Calculated properties

Q: What does DFT (PBEsol) give for HfZrTiNi4As3P (Pm) (-1% biaxial strain in the (001) plane)?
A: The calculated bandgap energy is 0.00 eV.

Q: What does AM05 give for Au2CdSiS3Te (Cm)?
A: The calculated bandgap energy is 0.16 eV.